Simulation summary

| formula | symmetry | case | functional | result |
|---|---|---|---|---|
| CsAgCl3 | I4/mmm | neutral silver-site vacancy (VAg) (4-fold site), supercell size: 40 atoms | hybrid DFT (HSE06) | N(E) within ~0.4 eV of E_F 0.240 states/eV per atom |
| MnGa | R-3m | silicon atom occupying a gallium lattice site (SiGa) (site 1 of 3), substituted fraction x = 1/13 | r2SCAN+rVV10 | N(E) within ~0.4 eV of E_F 0.496 states/eV per atom; spin polarization ratio near the Fermi energy -21.01 %; highest spin magnetic moment among all atomic sites 3.149 Bohr magnetons |
| TiCu2Al3 | Pm | neutral Ti-on-Al antisite (site 1 of 3), 24-atom cell | DFT (PBEsol) | N(E) within ~0.4 eV of E_F 0.487 states/eV per atom |
| TcPdO4 | P21/c | - | vdW-DF3-opt1 | N(E) within ~0.4 eV of E_F 0.533 states/eV per atom |
| Zr5Rh2Pt | Fmmm | neutral Rh vacancy, 32-atom cell | DFT (PBEsol) | N(E) within ~0.4 eV of E_F 1.102 states/eV per atom |
| NbMo3S3Se5 | Cm | tellurium atom occupying a selenium lattice site (TeSe) (site 3 of 5), substituted fraction x = 1/10 | HSE06+D3(BJ) | N(E) within ~0.4 eV of E_F 0.163 states/eV per atom |
| Zr6IrSn2 | P-62m | lead atom occupying a tin lattice site (PbSn), substituted fraction x = 1/6 | r2SCAN+SOC | N(E) within ~0.4 eV of E_F 0.931 states/eV per atom |
| NbW6Mo | Cmmm | hafnium atom occupying a tungsten lattice site (HfW) (site 2 of 3), substituted fraction x = 1/24 | hybrid DFT (HSE06) | N(E) within ~0.4 eV of E_F 0.334 states/eV per atom |